First-principles data

melt-quenched amorphous Co77Ni5B18 was studied in DFT (r2SCAN) (remark: a learned potential made the glass), where its density ρ equals 8.454 g cm⁻³, its average atomic coordination equals 12.2, its average bond length equals 2.410 angstrom and its formation energy equals 0.0403 eV atom⁻¹.